{"compound": "monoclinic HfO2", "space_group": "P21/c", "system": "Mg on Hf's site next to Sc on Hf's site", "method": "HSE06", "metastable (−2/−1) CTL above the VBM [eV]": 1.84, "metastable (−2/−1) CTL below the CBM [eV]": 3.85, "metastable (−3/−2) CTL above the VBM [eV]": 1.45, "metastable (−3/−2) CTL below the CBM [eV]": 4.23}